DFT results

compound & symmetry & theory & remark & formation enthalpy [eV per atom] \\
\hline
SrMgCuZn & R3m & WC & - & -0.09 \\
InLa2 & Cmcm & PBEsol & - & -0.34 \\
orthorhombic ScGaO3 & Pcca & r2SCAN & - & -2.89 \\
tetragonal Cs2TaOI4Br & I4mm & PBEsol & - & -1.51 \\
tetragonal Ti2Ag2Cu2InAl & P-4m2 & HSE06 & - & -0.08 \\
rhombohedral SrThCl6 & R-3 & r2SCAN & - & -2.60 \\
cubic ScAuCo4 & F-43m & LDA & doubtful: it includes the strain energy of another functional's geometry & -0.20 \\
orthorhombic Nb2Rh4ZnHg & Cmmm & r2SCAN & - & -0.44 \\
cubic AlPdNiIn & F-43m & BLYP & - & -0.35 \\
trigonal SrMgZn2Si2 & P-3m1 & PET-OMat-S (machine-learned potential) & - & -0.24 \\
hR24-WB3 & R-3m & vdW-DF & - & -0.29 \\
monoclinic Be2Ge2PAs3 & C2 & SCAN+rVV10 & - & -0.26 \\